Computed values

When carbon incorporated on the oxygen sublattice paired with tin incorporated on the silicon sublattice in α-quartz silica [P3221] (charge +1, spin 1/2, about C1 symmetry, nucleus: O with 1 C at 1.42 Å, 1 Si at 1.70 Å and 1 Sn at 2.30 Å, part of the defect, 1.42 Å from the atom with the most spin) is calculated with r²SCAN on HSE06 geometries (remark: this charge is never the stable one; in a test radical the isotropic part was over 25% off the all-electron value), the isotropic hyperfine interaction with the oxygen-17 nucleus is -10.5 MHz and the axial component of the ¹⁷O hyperfine tensor, (A∥ − A_iso)/2 is -9.27 MHz.